Calculated properties

## dried amorphous SiO2, with strained, exposed Si and 1.4 free OH per nm², C atom (bonded to 3 H and C; one of 2 alike) of intact adsorbed AlMe2(OiPr), coverage 0.69 per nm²
r2SCAN ΔSCF on r2SCAN+rVV10 geometries results
remark: its lab check passed, but had no case like this; one small patch, and a learned potential made the glass; the surface is metastable, as it has a lower form; at best metastable, as a reacted form is lower
core-level C 1s binding energy (from the vacuum level of the adsorbate-free surface, calibrated to one measured line): 290.89 eV